First-principles data

Calculations on Ba3SrAg8As8 (I4/mmm, #139) with DFT (r2SCAN) (remark: doubtful: it includes the strain energy of another functional's geometry) yield an energy of mixing from BaAg2As2 and SrAg2As2 in the I4/mmm structure of 3.585 meV/atom.